Calculated properties

We ran r²SCAN on a Ga atom (bonded to 4 O at 1.80 to 1.97 Å) in amorphous 2:1:1 indium-gallium-zinc oxide (defect-free quenched configuration #2) (remark: such values missed their lab check; a learned potential made the glass) and found that its ⁷¹Ga C_Q is -27.4 MHz and its asymmetry parameter η of the electric field gradient tensor is 0.63.
When a Cl atom (bonded to Mo) of intact adsorbed MoO2Cl2 on bare anatase TiO2(101) (coverage 0.86 per nm²) is calculated with HSE06 ΔSCF on r2SCAN+rVV10 geometries (remark: its lab check passed, but had no case like this; partly dissociated, with a bond stretched by over 18%), the Cl 2p3/2 binding energy (referenced to the vacuum level of the adsorbate-free surface, calibrated to one measured line) is 204.50 eV.
We ran CCSD(T)//PBE0-D3(BJ) on the gas-phase reaction SiI3OC(CH3)(CHC(CH3)(O)) → CH3C(O)CHCCH2 + SiI3OH (remark: the same calculation in ωB97M-V missed its lab check on main-group barriers) and found that its enthalpy of activation at 298 K for a single step is 305.3 kJ mol⁻¹.
We ran rev-vdW-DF2 on cleavage of hydrogen from surface-bound CH3C(CH3)N, with CH3C(CH2)N and H both staying adsorbed, on CoSi2(111) terminated by silicon (remark: not checked against measurements) and found that its reaction energy relative to isolated adsorbed species, without coadsorbate interactions is -0.02 eV.
When Ag_4 on bare Ge(100)-p(2×2) with tilted (buckled) dimers (lowest-energy 3D or upright configuration) is calculated with r2SCAN+rVV10 (remark: may include a change of the surface itself; an atom lies within the surface), the smallest Ag-Ag separation within the cluster is 2.68 Å, the nearest-neighbour distance to surface Ge is 2.57 Å, the net Bader charge of the cluster is 0.31 e, the Hirshfeld net spin population N↑ − N↓ of the cluster is 0.0 μB and the cluster/support interaction energy with the isolated cluster kept at its adsorbed geometry (positive for attraction) is 5.97 eV.
When the fragmentation of gaseous TaCl3(NH2) into TaCl3 and NH2⁻ upon electron capture is calculated with ωB97M-V//ωB97X-D3(BJ) (remark: not checked against measurements; a ground state's spin is unsure; spin-contaminated), the thermochemical threshold at 0 K is 3.34 eV.
We ran PBEsol on the band of the antisymmetric deformation of CH3 bonded to C (2 modes per cell) at the reacting site before the step Et* + H* → C2H6 (earlier: C2H6 dissociates at a bond to H) on bare Ru(0001) (1.0 nm² cell) (remark: not checked against measurements) and found that its IR band intensity per simulation cell (electric field along the surface normal) is 1.7 km/mol.
When a free-standing 4 nm thick (110) film of RhAl (Pm-3m) (19 atomic layers, 300 K, current along [001], by projection on atomic spheres) is calculated with r²SCAN, the fraction of the ballistic conductance carried by layer 1 from the top (Al/Rh) is 9.2 %, the fraction of the ballistic conductance carried by layer 2 from the top (Al/Rh) is 5.8 %, the fraction of the ballistic conductance carried by layer 3 from the top (Al/Rh) is 4.7 %, the fraction of the ballistic conductance carried by layer 4 from the top (Al/Rh) is 4.4 %, the fraction of the ballistic conductance carried by layer 5 from the top (Al/Rh) is 4.5 % and the fraction of the ballistic conductance carried by layer 6 from the top (Al/Rh) is 4.6 %.
When Au_3 supported on single-layer h-BN (most stable configuration found, no reaction with the surface) is calculated with r2SCAN+rVV10 (remark: this method missed its lab check), the energy gain per atom on clustering of isolated adatoms (positive if clustering is favourable) is 1.21 eV, the energy to remove one atom from the cluster as an isolated adatom is 1.12 eV, the energy per atom relative to the bulk metal is 2.06 eV and the mean adsorption energy per atom relative to free atoms (positive = exothermic) is 1.75 eV.
When the reaction Mg* + GaCl3(g) → [1 Ga in Mg's place, with 1 Cl adsorbed]* + MgCl2(g) at a top Mg atom (originally bonded to 5 O) on MgO (100) surface, no adsorbates (1.41 nm² slab cell) is calculated with HSE06-D3(BJ)//r2SCAN+rVV10 (remark: not checked against measurements), the energy change of the conversion reaction is 0.41 eV.
We ran rev-vdW-DF2 on r2SCAN+rVV10 geometries on the reaction Si-C + H2 → Si-H + H-C of one molecule with one Si-C bond in OSG (SiCOH) with a Si-CH2-Si to Si-O-Si ratio of 1:3 (Si32C16O48H32 cell) (for one representative 1.88 Å Si–C bond, attacked Si coordinated by 2 O and 2 C, leaving C by 2 H and 2 Si, at 107°, 108° and 118° to the breaking bond) (remark: not checked against measurements; the glass is a bond-switching model) and found that its E(pre-reaction complex) − E(empty glass) − E(free molecule) is -0.10 eV.
We ran rev-vdW-DF2 on N in place of one W atom 4.4 Å below the W(110) surface (N relaxes off the site) and found that its Δz of N from the topmost clean-surface atoms (positive outward) is -4.45 Å, its N off-centering distance is 1.35 Å, its distance from the nitrogen atom to its nearest tungsten neighbor is 2.07 Å, its Bader net atomic charge Q(N) is -1.38 e and its maximum host-atom displacement is 0.25 Å.
We ran r2SCAN+rVV10 on the reaction Si-CH3 + HF → Si-F + CH4 of one molecule with one Si-CH3 bond in organosilicate glass (SiCOH) with one methyl group to each Si (modelled as Si22C22O33H66) (at one 1.85 Å bond picked for a low transition state, with the attacked Si bonded to 2 O and 2 C, and the leaving C to 3 H and 1 Si at angles of 111°, 111° and 113° to the bond, at the transition state) (remark: the glass is a bond-switching model) and found that its imaginary frequency ν‡ with the rest of the glass network frozen is 626 1/cm, its Si–C distance (attacked atom to leaving atom) is 2.11 Å, its distance from the molecule-derived F to the attacked Si site is 2.00 Å, its distance between the attacking molecule's fluorine and the transferring hydrogen is 1.26 Å and its d(C_leaving–H_transferred) is 1.27 Å.
We ran r2SCAN + dilute-defect thermodynamics on the point defect Ti_Al in orthorhombic Al2Ti (Cmmm, No. 65) (Wyckoff multiplicity 4, site symmetry m2m, a < b) (remark: not checked against measurements; uses lower magnetic states in which it wasn't relaxed) and found that its effective defect formation energy E_f,eff from the local Arrhenius slope of concentration at 300 °C, stoichiometric compound is 1.48 eV, its E_f^eff (300 °C, 0.2 at.% excess Al) is 2.65 eV and its E_f^eff (300 °C, 0.2 at.% excess Ti) is 0.32 eV.
We ran transition-state theory on r2SCAN+rVV10 on MoOCl4 adsorbed on a full inhibitor layer of acetic acid (bound by AcOH + OH* → C2H3O2* + H2O; 3.4 per nm²), less one molecule per cell, on non-crystalline SiO2 with 4.1 surface OH groups per square nanometer (in-plane cell area 1.45 nm²) (remark: not checked against measurements; one patch of a glass that a learned potential made; the slab has a lower form; with estimated vibrations) and found that its Arrhenius desorption activation energy of the intact molecule at 400 °C is 0.97 eV, its log10 of the attempt frequency for molecular desorption in s⁻¹ at 400 °C is 17.5, its log10 k_des (k_des in s⁻¹) for desorption of the intact molecule at 250 °C is 8.1, its log10 k_des (k_des in s⁻¹) for desorption of the intact molecule at 400 °C is 10.2 and its log10 k_des (k_des in s⁻¹) for desorption of the intact molecule at 550 °C is 11.5.
When the O_i-O_i complex in beta-Si3N4 (P63/m, No. 176) (charge 0, on the N site with 3 Si at 1.73 to 1.74 Å, atom: N with 1 N at 1.25 Å and 1 Si at 1.72 Å, part of the defect) is calculated with r2SCAN ΔSCF (remark: such values missed their lab check; less sure, as charge may have moved towards the hole), the N 1s core-level binding energy shift relative to the average over N sites in the perfect crystal is 1.23 eV and the final-state term of the N 1s CLS (referenced to the mean of all N sites in the defect-free bulk) is -0.84 eV.
We ran DD-RSH-CAM on the point defect Na_As in monoclinic As2Se3 (occupying 4e with 3 Se neighbours at an average 2.42 Å) (remark: a further charge may be stable) and found that its highest thermodynamically stable charge state is 2 e and its lowest stable net charge is -2 e.
We ran optB88-vdW//rev-vdW-DF2 on the elementary step CNH2* + * → NH2* + C* on Mo(110) (remark: not checked against measurements) and found that its reaction energy relative to isolated adsorbed species, without coadsorbate interactions is -0.79 eV.
When the point defect W_Hf in monoclinic HfO2 (P21/c, No. 14) (charge -2, spin 1, about C1 symmetry, nucleus: Hf with 7 O at 2.01 to 2.27 Å, 3.19 Å from the atom with the most spin) is calculated with PBEsol on HSE06 geometries (remark: hardly checked against measurements for such a metal; this charge is never the stable one; the isotropic part lacks core polarization), the isotropic hyperfine coupling constant of ¹⁷⁷Hf is 13.5 MHz and the dipolar ¹⁷⁷Hf hyperfine coupling constant T (A∥ = a_iso + 2T) is 0.34 MHz.
When the Mg_In-V_O complex in bixbyite In2O3 (Ia-3, No. 206) (charge +1, on the In site with 6 O at 2.13 to 2.23 Å, atom: Mg with 5 O at 2.01 to 2.13 Å, part of the defect) is calculated with PBEsol ΔSCF on r2SCAN geometries (remark: such values missed their lab check, which had only other elements; the frozen core may make Mg's shifts 10 to 20% too large), the ΔEB(Mg 2p) relative to Mg_In (q = -1) is 0.76 eV.
We ran LDA on substoichiometric polar Pca2_1 Hf0.5Zr0.5O2 with uncompensated oxygen vacancies occupying 1.56% of the O sublattice ((001) thin film under +2% epitaxial strain, equal biaxial, one Hf16Zr16O63 SQS supercell, single-domain, Cartesian 1 along the longest lattice vector of the polar cell, 3 along +P with fluorite as the zero of polarization) (remark: not checked against measurements) and found that its elastic stiffness constant C44 is 87 GPa, its elastic stiffness constant C55 is 86 GPa and its elastic stiffness constant C66 is 119 GPa.
We ran PBEsol on a 6-atom Mo cluster on bare TiN(111), ending in Ti (unreacted with the surface) (remark: the same calculation in r2SCAN+rVV10 missed its lab check; a larger cell may hold a lower, longer shape; the slab's magnetism may be an artefact) and found that its energy of the heaped or upright form less the flat-lying form is 0.99 eV.
When the product complex of the gas-phase protolysis CoCp(CO)2 + HCOOH → Co(HCOO)(CO)2 + CpH (singlet) is calculated with ωB97X-D3(BJ), the ΔS(298 K, 1 bar) relative to separated reactants is -186.1 J/(mol K) and the Hirshfeld fragment charge (first reactant) is 0.35 e.
When dissociative electron attachment to gas-phase SbOCl yielding SbCl⁻ + O is calculated with PBE0-D3(BJ)//ωB97X-D3(BJ) (remark: not checked against measurements), the thermochemical threshold at 0 K is 2.78 eV.